DFT results

crystal	case	method	remark	O K-edge absorption intensity at the top of peak 1 of 2 (as a cross section) [Mb]	O K-edge absorption cross section at the 2nd of 2 peaks [Mb]
reduced-density amorphous InGaZnO₄ (ρ = 5.53 g cm⁻³)	O atom (neighbours Ga at 1.85 Å (which has 4 O), Ga at 1.87 Å (4 O), Zn at 2.02 Å (4 O)), pristine, quenched model 2, 1 eV broadening, energies calibrated against the measured ZnO peak	r2SCAN with a full core hole	not checked against measurements; a learned potential made the glass	1.19	0.41